* trigonal Sc2SCl2 in No. 162: DFT (r2SCAN) heat of formation -2.2 eV atom⁻¹
* orthorhombic cesium tantalum telluride Cs3TaTe4 in No. 62: r2SCAN+rVV10 heat of formation -1.0 eV atom⁻¹
* triclinic Mo8O15N in No. 1: DFT (r2SCAN) heat of formation -2.0 eV atom⁻¹
* NiV3O8 in P1: r2SCAN+U heat of formation -2.1 eV atom⁻¹
* tetragonal strontium niobium oxide Sr2NbO4 in No. 139: DFT (PBEsol) heat of formation -2.9 eV atom⁻¹
* LiMgCuGa in P63mc: DFT (r2SCAN) heat of formation -0.2 eV atom⁻¹
* rhombohedral scandium tungsten boride Sc2WB6 in No. 166: DFT (r2SCAN) heat of formation -0.9 eV atom⁻¹
* monoclinic zinc antimonide Zn13Sb10 in No. 5: DFT (r2SCAN) heat of formation 0.0 eV atom⁻¹
* CoTiN2 in C2/m: DFT (r2SCAN) heat of formation -0.9 eV atom⁻¹
* tetragonal barium lanthanum iridium silicide BaLaIr2Si6 in No. 99: SCAN heat of formation -0.8 eV atom⁻¹
* monoclinic ordered W0.25Mo0.75Re in No. 6: DFT (r2SCAN) heat of formation 0.1 eV atom⁻¹
* tetragonal Zr5ThGe2O16 in No. 111: DFT (r2SCAN) heat of formation -3.3 eV atom⁻¹
* tetragonal scandium tantalum iridium antimonide ScTaIr2Sb2 in No. 122: DFT (r2SCAN) heat of formation -0.9 eV atom⁻¹
* cubic PtGeSe in No. 198: r2SCAN+rVV10 heat of formation -0.6 eV atom⁻¹
* orthorhombic calcium hafnium sulfide CaHfS3 in No. 62: r2SCAN+rVV10 heat of formation -2.1 eV atom⁻¹
* BaC2O5 in Cm: hybrid DFT (HSE06) heat of formation -1.9 eV atom⁻¹
* tetragonal Sc3Cu4LuO4Se4 in No. 99: DFT (r2SCAN) heat of formation -2.0 eV atom⁻¹
* triclinic SnIn2Cd2Hg2Cu2S9 in No. 1: r2SCAN+rVV10 heat of formation -0.5 eV atom⁻¹
* monoclinic ordered CuBTe0.25Se1.75 in No. 3: hybrid DFT (HSE06) heat of formation -0.2 eV atom⁻¹
* tetragonal Fe-Co compound Fe11Co5 in No. 123: DFT (r2SCAN) heat of formation -0.2 eV atom⁻¹
* cubic nickel germanide NiGe2 in No. 225: DFT (PBEsol) heat of formation -0.2 eV atom⁻¹
* trigonal K-Tl-Bi compound K2TlBi3 in No. 164: r2SCAN+rVV10 heat of formation -0.3 eV atom⁻¹
* monoclinic HgAg2SiTe2Se2 in No. 5: r2SCAN+rVV10 heat of formation -0.2 eV atom⁻¹
* trigonal SnGeSi4 in No. 164: DFT (r2SCAN) heat of formation 0.1 eV atom⁻¹